At the r2SCAN+rVV10 level, a single P adatom on monolayer 1T-SnS2 (remark: may depend on the cell and k-mesh) shows a nearest-neighbor S distance at the lowest-energy site of 2.12 Å, a height above the topmost atom of the clean surface at the most stable adsorption site of 1.39 Å, a Bader charge at the lowest-energy site of 0.60 e and an adatom spin moment magnitude (Hirshfeld) at the preferred adsorption site of 0.03 Bohr magnetons.
According to r2SCAN+rVV10, Sn on 1L 1T-ZrS2 (one adsorbed atom) (remark: may depend on the cell and k-mesh) has a shortest distance to an S atom at the transition state of the lowest-barrier hop of 2.52 Å, an adatom z coordinate at the saddle point of the easiest hop, with the clean surface's topmost atom at z = 0 of 1.64 Å, a q_Bader(TS), lowest-barrier hop of 1.10 e and an absolute Hirshfeld spin moment of the adatom at the saddle point of the easiest hop of 0.00 Bohr magnetons.